Within DFT-LDA, Zn6Te5Se (No. 157) is found to have an energy of formation of -0.29 eV per atom.

Within GGA-PBEsol, SnZrCd2O6 (No. 123) is found to have an energy of formation of -1.69 eV per atom.

InAg2 (No. 194) was studied in GGA-PBEsol, where its energy of formation equals -0.02 eV per atom.

TaLaPb2O6 (No. 148) was studied in MACE-MPA-0+D3(BJ) (machine-learned potential), where its energy of formation equals -2.53 eV per atom.

Within PBE+D3(BJ), ordered InSbSe0.5Te2.5 (No. 160) is found to have an energy of formation of -0.21 eV per atom.

MnBaGe3O9 (No. 188) was studied in PBE+U, where its energy of formation equals -2.27 eV per atom.

Within GGA-PBEsol, Pb2ZrBaO7 (No. 74) is found to have an energy of formation of -1.92 eV per atom.

ordered In0.5Ga0.5Sb (No. 156) was studied in GGA-PBEsol, where its energy of formation equals -0.07 eV per atom.

Within r²SCAN, Au7Nb (No. 229) is found to have an energy of formation of 0.19 eV per atom.

GeSb2Se4 (No. 160) was studied in r2SCAN+rVV10 (remark: doubtful: it includes the strain energy of another functional's geometry), where its energy of formation equals -0.21 eV per atom.

Within rSCAN, HfC (hafnium monocarbide) (No. 186) (started as P63mc (form 1)) (remark: doubtful: it includes the strain energy of another functional's geometry) is found to have an energy of formation of -0.62 eV per atom. As measured, HfC (B1, Fm-3m) has a formation enthalpy of -230.3 kJ/mol (298 K).

CsBa2PCl2 (P-6m2) was studied in SevenNet-l3i5 (machine-learned potential), where its energy of formation equals -1.75 eV per atom.

PbSi3C2Ge2 (No. 25) was studied in PET-MAD-S 1.6 (machine-learned potential), where its energy of formation equals 0.39 eV per atom.

Within r2SCAN+D3(BJ), W2SSe3 (Pmm2) is found to have an energy of formation of -0.70 eV per atom.

Within SevenNet-0 (machine-learned potential), Sn6CuAu5 (No. 164) is found to have an energy of formation of -0.17 eV per atom.

In2Co2Sr4O9 (No. 69) was studied in PBE+U, where its energy of formation equals -2.29 eV per atom.